Q: What does r2SCAN+rVV10 give for NaAlTe2 (I4/mcm)?
A: The electron effective mass is 0.32 m_e.

Task: estimate the r2SCAN+U+rVV10 result for Mn(H2PO4)2·2H2O (P21/c).
Answer: electron effective mass 0.50 m_e

Task: estimate the r²SCAN result for CuZrTiO5 (P212121).
Answer: electron effective mass 6.90 m_e

Q: What does r2SCAN+U give for Mg30NiVO32 (P4/mmm)?
A: The electron effective mass is 11.00 m_e.